Relaxed structures from a DFT study of the reaction Ru(EtCp)2 → Ru(EtCp)* + EtCp* (dissociative adsorption) on bare Ru(0001)

They can include metastable forms and reference structures, such as a clean host or a free molecule. Learned potentials proposed many of the starting structures, and made any amorphous part.

A slab (C14H18Ru65), relaxed in r2SCAN+rVV10 with the first 32 atoms held:
97
Lattice="10.788 0 0 -5.394 9.3427 0 0 0 27.5" pbc="T T F"
Ru 0 1.557 6
Ru 2.697 1.557 6
Ru 5.394 1.557 6
Ru 8.091 1.557 6
Ru -1.348 3.893 6
Ru 1.349 3.893 6
Ru 4.046 3.893 6
Ru 6.743 3.893 6
Ru -2.697 6.229 6
Ru 0 6.229 6
Ru 2.697 6.229 6
Ru 5.394 6.229 6
Ru -4.045 8.564 6
Ru -1.348 8.564 6
Ru 1.349 8.564 6
Ru 4.046 8.564 6
Ru 1.349 0.779 8.126
Ru 4.045 0.779 8.126
Ru 6.743 0.779 8.126
Ru 9.44 0.779 8.126
Ru 0 3.114 8.126
Ru 2.697 3.114 8.126
Ru 5.394 3.114 8.126
Ru 8.091 3.114 8.126
Ru -1.348 5.45 8.126
Ru 1.349 5.45 8.126
Ru 4.046 5.45 8.126
Ru 6.743 5.45 8.126
Ru -2.697 7.786 8.126
Ru 0 7.786 8.126
Ru 2.697 7.786 8.126
Ru 5.394 7.786 8.126
Ru 5.393 1.567 10.244
Ru 4.047 3.896 10.249
Ru 6.736 3.896 10.24
Ru -2.702 6.232 10.241
Ru -0.003 6.228 10.245
Ru -1.357 8.563 10.245
Ru 1.349 8.567 10.234
Ru -0.004 1.554 10.254
Ru 2.685 1.565 10.257
Ru 8.085 1.559 10.251
Ru -1.359 3.898 10.269
Ru 1.35 3.898 10.252
Ru 2.702 6.231 10.257
Ru 5.379 6.237 10.257
Ru -4.047 8.561 10.252
Ru 4.043 8.559 10.259
Ru 1.332 0.778 12.304
Ru 4.013 0.802 12.313
Ru 6.754 0.805 12.346
Ru 9.468 0.783 12.294
Ru 0.13 3.043 12.348
Ru 2.685 3.132 12.301
Ru 7.981 3.081 12.348
Ru 5.406 3.159 12.296
Ru 1.367 5.422 12.296
Ru 4.056 5.424 12.298
Ru 6.723 5.464 12.306
Ru -1.372 5.558 12.346
Ru -2.728 7.752 12.296
Ru -0.023 7.767 12.306
Ru 5.419 7.793 12.3
Ru 2.69 7.794 12.387
Ru -1.286 3.843 14.122
H 3.685 0.914 14.201
C 0.322 7.858 14.433
C 7.065 0.428 14.505
C 1.725 7.429 14.46
C 2.552 8.592 14.5
C 0.316 9.308 14.499
H 2.036 6.45 14.807
H 7.365 1.379 14.92
H 5.385 2.725 14.909
H -0.464 7.285 14.905
H 3.558 8.609 14.902
C 4.517 0.739 14.966
H 6.259 5.378 15.089
H -2.49 6.82 15.369
C 4.818 2.085 15.598
H 3.963 0.097 15.663
H 3.893 2.615 15.834
H 9.432 1.573 16.041
H 0.875 3.071 15.994
C -0.137 3.442 16.029
C -0.533 4.81 16.039
H 0.139 5.654 16.048
C 6.498 5.872 16.039
C -1.318 2.652 16.054
H 7.313 3.247 16.091
C 8.351 3.535 16.071
C -1.96 4.879 16.072
H 5.949 6.815 16.056
C -2.795 6.121 16.159
H 5.397 1.96 16.516
H 6.127 5.244 16.853
H -2.576 6.618 17.113

A slab (C14H18Ru65), relaxed in r2SCAN+rVV10 with the first 32 atoms held:
97
Lattice="10.788 0 0 -5.394 9.3427 0 0 0 27.5" pbc="T T F"
Ru 0 1.557 6
Ru 2.697 1.557 6
Ru 5.394 1.557 6
Ru 8.091 1.557 6
Ru -1.348 3.893 6
Ru 1.349 3.893 6
Ru 4.046 3.893 6
Ru 6.743 3.893 6
Ru -2.697 6.229 6
Ru 0 6.229 6
Ru 2.697 6.229 6
Ru 5.394 6.229 6
Ru -4.045 8.564 6
Ru -1.348 8.564 6
Ru 1.349 8.564 6
Ru 4.046 8.564 6
Ru 1.349 0.779 8.126
Ru 4.045 0.779 8.126
Ru 6.743 0.779 8.126
Ru 9.44 0.779 8.126
Ru 0 3.114 8.126
Ru 2.697 3.114 8.126
Ru 5.394 3.114 8.126
Ru 8.091 3.114 8.126
Ru -1.348 5.45 8.126
Ru 1.349 5.45 8.126
Ru 4.046 5.45 8.126
Ru 6.743 5.45 8.126
Ru -2.697 7.786 8.126
Ru 0 7.786 8.126
Ru 2.697 7.786 8.126
Ru 5.394 7.786 8.126
Ru -1.346 3.901 10.249
Ru 1.343 3.898 10.248
Ru 4.039 3.892 10.234
Ru -2.694 6.222 10.234
Ru 0.004 6.227 10.236
Ru 5.385 6.237 10.23
Ru 8.088 1.548 10.256
Ru -0.002 1.566 10.251
Ru 2.694 1.552 10.254
Ru 5.389 1.561 10.251
Ru 6.736 3.901 10.257
Ru 2.694 6.223 10.269
Ru -4.053 8.57 10.26
Ru -1.355 8.565 10.26
Ru 1.342 8.567 10.258
Ru 4.042 8.568 10.258
Ru 1.32 0.825 12.297
Ru 4.065 0.805 12.293
Ru 6.729 0.766 12.299
Ru 9.448 0.766 12.3
Ru 0.023 3.12 12.3
Ru 2.694 3.096 12.306
Ru 5.364 3.114 12.298
Ru 8.088 3.088 12.289
Ru 4.138 5.373 12.344
Ru 6.726 5.432 12.342
Ru -2.697 7.811 12.307
Ru 0.016 7.794 12.296
Ru 5.361 7.811 12.309
Ru 2.694 7.933 12.346
Ru -1.339 5.447 12.437
Ru 1.247 5.376 12.36
Ru 2.755 6.23 14.121
H 8.256 2.452 14.432
C -3.778 6.926 14.389
C -2.508 7.604 14.435
C 7.222 5.498 14.462
C -1.48 6.565 14.479
C -2.105 5.271 14.559
H 6.066 7.405 14.642
H -0.481 6.761 14.845
H 6.514 4.838 14.946
H -2.374 8.586 14.874
H 4.784 3.338 15.069
H -0.531 3.903 15.065
C 8.398 2.889 15.44
C -1.543 4.148 15.404
H 2.323 3.149 15.56
H 7.406 3.062 15.857
H 3.922 8.307 15.895
H 8.887 2.107 16.024
C 3.948 6.07 16.05
C 1.965 7.241 16.008
C 3.38 7.377 15.975
H 1.254 8.052 15.951
C 4.416 3.093 16.073
C 2.89 5.117 16.122
H 0.683 5.411 16.133
H 5.002 5.842 16.064
C 1.665 5.851 16.08
H 4.435 2.006 16.164
C 3.008 3.631 16.268
H -1.45 4.525 16.434
H 5.107 3.507 16.812
H 2.649 3.361 17.27

A slab (C14H18Ru65), relaxed in r2SCAN+rVV10 with the first 32 atoms held:
97
Lattice="10.788 0 0 -5.394 9.3427 0 0 0 27.5" pbc="T T F"
Ru 0 1.557 6
Ru 2.697 1.557 6
Ru 5.394 1.557 6
Ru 8.091 1.557 6
Ru -1.348 3.893 6
Ru 1.349 3.893 6
Ru 4.046 3.893 6
Ru 6.743 3.893 6
Ru -2.697 6.229 6
Ru 0 6.229 6
Ru 2.697 6.229 6
Ru 5.394 6.229 6
Ru -4.045 8.564 6
Ru -1.348 8.564 6
Ru 1.349 8.564 6
Ru 4.046 8.564 6
Ru 1.349 0.779 8.126
Ru 4.045 0.779 8.126
Ru 6.743 0.779 8.126
Ru 9.44 0.779 8.126
Ru 0 3.114 8.126
Ru 2.697 3.114 8.126
Ru 5.394 3.114 8.126
Ru 8.091 3.114 8.126
Ru -1.348 5.45 8.126
Ru 1.349 5.45 8.126
Ru 4.046 5.45 8.126
Ru 6.743 5.45 8.126
Ru -2.697 7.786 8.126
Ru 0 7.786 8.126
Ru 2.697 7.786 8.126
Ru 5.394 7.786 8.126
Ru 5.395 1.565 10.244
Ru 8.086 1.557 10.245
Ru 6.74 3.894 10.246
Ru -2.703 6.229 10.238
Ru 0.002 6.225 10.234
Ru -1.356 8.563 10.245
Ru 1.349 8.569 10.231
Ru 0 1.556 10.261
Ru 2.686 1.564 10.258
Ru -1.359 3.899 10.27
Ru 1.349 3.893 10.263
Ru 4.046 3.896 10.25
Ru 2.703 6.227 10.254
Ru 5.382 6.235 10.258
Ru -4.049 8.563 10.253
Ru 4.043 8.557 10.259
Ru 1.329 0.784 12.305
Ru 4.015 0.803 12.312
Ru 9.466 0.779 12.289
Ru 0.115 3.051 12.345
Ru 2.681 3.13 12.303
Ru 5.404 3.157 12.298
Ru 1.369 5.424 12.299
Ru 4.064 5.424 12.299
Ru 6.728 5.461 12.311
Ru -1.367 5.558 12.348
Ru -2.729 7.759 12.296
Ru -0.025 7.767 12.292
Ru 5.417 7.789 12.3
Ru 6.761 0.8 12.352
Ru 7.983 3.071 12.351
Ru 2.694 7.792 12.375
Ru -1.363 3.929 14.138
H 3.728 0.938 14.21
C 1.654 7.364 14.434
C 0.279 7.862 14.418
C 7.111 0.36 14.511
C 2.542 8.483 14.495
C 0.342 9.31 14.502
H 1.912 6.362 14.762
H 7.465 1.294 14.915
H 5.515 2.736 14.867
H -0.537 7.316 14.866
H 3.537 8.444 14.921
C 4.57 0.781 14.968
H -2.663 7.211 15.064
C 4.902 2.139 15.556
H 4.017 0.173 15.694
H 3.991 2.707 15.749
H 1.015 3.468 15.847
H 6.701 5.325 15.846
H -0.862 1.545 15.861
C -1.041 2.604 15.971
C -0.047 3.622 15.958
C 8.483 3.242 16.092
C -0.703 4.88 16.108
C -2.881 7.083 16.131
H 7.52 2.764 16.158
C -2.108 4.653 16.188
H -0.207 5.836 16.165
C -3.215 5.632 16.433
H -3.726 7.732 16.367
H 5.448 2.025 16.497
H -2.021 7.424 16.713
H 7.279 5.54 17.487

A slab (C14H18Ru65), relaxed in r2SCAN+rVV10 with the first 32 atoms held:
97
Lattice="10.788 0 0 -5.394 9.3427 0 0 0 27.5" pbc="T T F"
Ru 0 1.557 6
Ru 2.697 1.557 6
Ru 5.394 1.557 6
Ru 8.091 1.557 6
Ru -1.348 3.893 6
Ru 1.348 3.893 6
Ru 4.045 3.893 6
Ru 6.743 3.893 6
Ru -2.697 6.228 6
Ru 0 6.228 6
Ru 2.697 6.228 6
Ru 5.394 6.228 6
Ru -4.045 8.564 6
Ru -1.348 8.564 6
Ru 1.348 8.564 6
Ru 4.045 8.564 6
Ru 1.348 0.779 8.126
Ru 4.045 0.779 8.126
Ru 6.743 0.779 8.126
Ru 9.44 0.779 8.126
Ru 0 3.114 8.126
Ru 2.697 3.114 8.126
Ru 5.394 3.114 8.126
Ru 8.091 3.114 8.126
Ru -1.348 5.45 8.126
Ru 1.348 5.45 8.126
Ru 4.045 5.45 8.126
Ru 6.743 5.45 8.126
Ru -2.697 7.786 8.126
Ru 0 7.786 8.126
Ru 2.697 7.786 8.126
Ru 5.394 7.786 8.126
Ru 5.399 1.563 10.242
Ru 8.09 1.563 10.237
Ru 4.048 3.893 10.25
Ru 6.741 3.893 10.239
Ru -2.7 6.227 10.241
Ru -0.001 6.22 10.235
Ru 1.346 8.569 10.232
Ru -0.004 1.559 10.259
Ru 2.687 1.562 10.259
Ru -1.358 3.897 10.27
Ru 1.348 3.894 10.254
Ru 2.7 6.224 10.258
Ru 5.384 6.234 10.256
Ru -4.048 8.562 10.255
Ru -1.349 8.565 10.25
Ru 4.041 8.562 10.263
Ru 1.344 0.778 12.307
Ru 4.016 0.801 12.284
Ru 9.456 0.797 12.295
Ru 2.69 3.124 12.305
Ru 5.402 3.138 12.297
Ru 1.361 5.418 12.306
Ru 4.066 5.412 12.296
Ru 6.728 5.461 12.309
Ru -1.372 5.564 12.345
Ru -2.714 7.768 12.298
Ru -0.03 7.788 12.318
Ru 2.711 7.789 12.329
Ru 5.422 7.794 12.296
Ru 6.746 0.786 12.418
Ru 0.129 3.049 12.35
Ru 7.967 3.069 12.358
Ru -1.35 3.863 14.123
C 1.444 7.304 14.385
C 0.234 8.105 14.43
C 6.048 0.173 14.533
C 7.475 0.199 14.528
C 2.592 8.168 14.462
H 1.475 6.246 14.642
H 4.157 1.165 14.786
H 8.06 1.026 14.902
H -0.674 7.757 14.909
H 3.533 7.868 14.906
H 5.552 2.198 15.026
H 6.06 4.864 15.051
C 5.173 1.188 15.217
H -2.963 6.608 15.516
H 1.015 3.566 15.906
H -0.844 1.64 16.029
C -1.039 2.702 16.049
C -0.05 3.722 15.983
C -0.722 4.976 16.011
C 6.188 5.313 16.043
H -0.253 5.947 16
C 8.469 3.331 16.109
C -2.128 4.746 16.1
H 5.48 6.14 16.119
H 7.516 2.83 16.172
C -3.175 5.807 16.235
C 5.079 0.93 16.724
H 5.916 4.566 16.794
H -0.747 9.291 16.929
H 6.069 0.961 17.184
H 4.452 1.682 17.205
H -3.073 6.255 17.232
